Simulation summary

Task: estimate the LDA result for Cu4I3Br (space group P-43m) (remark: doubtful: it includes the strain energy of another functional's geometry).
Answer: energy of mixing from CuI and CuBr in the F-43m structure 8.178 meV/atom